Calculated properties

crystal & space group & system & method & remark & result \\
\hline
ZrCu & P4/nmm & - & PW91 & - & density of states within about 0.2 eV of the Fermi level 0.592 states/eV per atom; mean Fermi velocity 4.720 10⁵ m/s \\
Ta3NbO10 & Pm & +3.6% biaxial strain in the (001) plane, other dimensions held & DFT-PBE & doubtful & hole mass (harmonic mean over directions) 4.707 m_e \\
ordered Sn$_{0.2}$Si$_{0.3}$Ge$_{0.5}$ & Imm2 & +3% uniaxial strain along [010], other dimensions held & DFT (LDA) & - & energy relative to the unstrained cell 9.098 meV/atom; uniaxial stress, positive in tension 4.104 GPa \\
W4Cr & R-3m & -3% biaxial strain in the (11-20) plane, other dimensions held & DFT-PBE & - & density of states within about 0.2 eV of the Fermi level 0.536 states/eV per atom; energy relative to the unstrained cell 63.89 meV/atom; mean in-plane stress, positive in tension -23.58 GPa \\